Calculated properties

formula  symmetry  system  theory  remark  electron affinity χ [eV]  experiment
MgZn4Se4Te  Imm2  (010) surface, 4.1 Å film  r2SCAN+D3(BJ)-ATM  -  3.22  -
SrMg2P2O8  P-3  (10-11) surface, 3.9 Å film  r2SCAN meta-GGA  -  2.08  -
AuAsTe  C2/m  (001) surface, 13.1 Å film  mTASK  -  4.04  -
calcium dioxide  -  (001) film, about 14 Å thick, with Sr for the outermost Ca  DFT (PBEsol)  -  1.18  -
GaB2P2Sb  P3m1  (11-20) surface, 7.2 Å film  r2SCAN+D4  -  4.56  -
HRhS2  Pmn21  sheet, 2 layers  TM  -  4.70  -
MgS2  Pa-3  (001) slab, 15.2 Å film  HSE06 hybrid DFT  -  2.68  -
Ba2CaUO6  P21/c  (010) surface, 6.1 Å film  DFT-LDA  -  3.48  -
AuFr5Br4  I4/mmm  (100) slab, 5.2 Å film  r2SCAN meta-GGA  -  1.19  -
Tl2O2ClBr  Pmm2  sheet, 1 layer  PBEsol+D3  doubtful  6.06  -
ordered SrSe0.8Te0.2  I4/m  (100) slab, 5.0 Å film  HSE06 hybrid DFT  -  1.81  -
SnAg2SSe2  Cmc21  (010) slab, 3.6 Å film  rMS-RPBEl  -  3.96  -
RaAs2O6  P-31m  (11-20) slab, 9.9 Å film  DFT (PBEsol)  doubtful: the cell isn't fully relaxed  3.96  -
InSbSe2  R-3m  (10-10) surface, 7.2 Å film  DFT-LDA  -  4.43  -
Zn5S2SeTe2  Cm  (010) slab, 8.1 Å film  DFT-LDA  -  3.70  -
Lu2CAt2  P-3m1  sheet, 2 layers  rev-vdW-DF2  -  4.20  -
zinc telluride  Pmmn  (010) slab, 13.2 Å film  HSE06 hybrid DFT  -  3.13  ZnTe (cubic, F-43m): electron affinity 3.5 eV
Cd2NaCsSb2  P-3m1  (11-20) slab, 9.7 Å film  r2SCAN meta-GGA  -  2.70  -
ordered GaP0.6Sb0.4  Imm2  (010) slab, 10.1 Å film  DFT (PBEsol)  -  4.23  -
PbAgSeF  P4/nmm  (100) slab, 8.2 Å film  HSE06 hybrid DFT  -  3.05  -
NiKCs2F6  Fm-3m  (110) slab, 6.3 Å film  HSE06 hybrid DFT  -  3.78  -
HgCs2F4  I4/mmm  (001) slab, 21.4 Å film  r2SCAN-L  -  2.50  -
vacancy-ordered double perovskite Rb2HfCl6  Fm-3m  (111) surface, 5.8 Å film  TM  -  2.62  -
GaBiO3  R-3  (11-20) slab, 7.8 Å film  HSE06 hybrid DFT  -  2.63  -